* Mo self-diffusion along the coincidence interface of Mo(110) with N-terminated WC-type TaN(0001), matched at 15:14 surface cells, rotated by 0.4°, TaN strained by 1.4% and -0.7%: r2SCAN (remark: this method missed its lab check; an idealized interface; may depend on the cell's width) activation energy in the easiest direction minus the bulk's -1.00 eV
* self-diffusion along a symmetrical (10-11)[1-210] tilt grain boundary in hexagonal close-packed titanium: RPBE (remark: the same calculation in r2SCAN missed its lab check; not relaxed in its magnetic state) activation energy in the easiest direction minus the bulk's -1.09 eV